Computed values

r²SCAN+rVV10 predicts that the reaction TiCl3* → TiCl2* + Cl* (further dissociation; following TiCl4 → TiCl3* + Cl*; the grafted Ti is bonded to two Ge of the surface) on bare Ge(100), with buckled dimers (p(2×2)) (1.28 nm² cell) (remark: a state may be no true minimum) has a d_Cl-Ge (new bond, final state) of 2.18 Å.